DFT results

compound & space group & system & theory & remark & substitution energy [eV] \\
\hline
AgSn$_2$ & I4/mmm, tetragonal & gallium substitutional on tin (GaSn), on 1 of 18 sublattice sites & PBEsol & doubtful: it relaxed to a cell whose proportions differ from the given one's by over 8% & 0.21 \\
zeta′-Au$_5$Sn & - & palladium substitutional on tin (PdSn), on 1 of 4 sublattice sites & SOGGA11 & doubtful: it includes the strain energy of another functional's geometry & 0.35 \\
B3N2P & C222 & C substituting for N (site 3 of 3), 1 in 8 & r2SCAN & - & 2.22 \\
chalcopyrite AgInSe2 & I-42d & P substituting for In, 1 in 10 & PET-OMat-S (machine-learned potential) & - & 2.39 \\
ScPt6Al & P4/mmm & Ga substituting for Pt (next to 4 Al and 8 Pt), 1 in 24 & SOGGA & - & -0.95 \\
Ca2PdAl3 & R-3m & Ga substituting for Al, 1 in 12 & r2SCAN & - & -0.18 \\
B$_5$P$_2$As$_2$Sb & Imm2, orthorhombic & mercury substitutional on boron (HgB) (next to 2 As and 2 Sb), on 1 of 25 sublattice sites & r2SCAN+D3(BJ) & - & 3.65 \\
TiS$_2$ & I4$_1$/amd, tetragonal & antimony substitutional on titanium (SbTi), on 1 of 8 sublattice sites & optB88-vdW & - & 4.36 \\
Zn4S3Se & Cm & I substituting for S (site 1 of 6), 1 in 12 & HSE06 & doubtful: it includes the strain energy of another functional's geometry & 2.82 \\
SrCuSF & P4/nmm & Br substituting for F, 1 in 8 & SevenNet-l3i5 (machine-learned potential) & - & 4.57 \\
Ir3PtGa4 & P4/mmm & Ge substituting for Ga (14-fold site), 1 in 16 & PBEsol & - & 0.67 \\
thortveitite-type Sc$_2$Si$_2$O$_7$ & - & indium substitutional on silicon (InSi), on 1 of 8 sublattice sites & HSE06 & doubtful: it includes the strain energy of another functional's geometry & 8.00 \\
HfZr$_2$TiN$_2$ & Amm2, orthorhombic & sulfur substitutional on nitrogen (SN) (next to 2 Hf, 2 Ti and 2 Zr), on 1 of 8 sublattice sites & MS1 & doubtful: it includes the strain energy of another functional's geometry & 1.16 \\
Ta$_7$Mo & Pmmm, orthorhombic & tungsten substitutional on tantalum (WTa) (site 4 of 5), on 1 of 28 sublattice sites & r2SCAN & - & -0.07 \\
Ru2Cl5Br & Amm2, no. 38 & tellurium on the chlorine site (Te_Cl) (site 1 of 3), 1 out of 20 & rev-vdW-DF2 & doubtful: it includes the strain energy of another functional's geometry & 1.21 \\
wolframite-type InVO$_4$ & - & iron substitutional on indium (Fe$_{\mathrm{In}}$), on 1 of 4 sublattice sites & HSE06 & - & 0.00 \\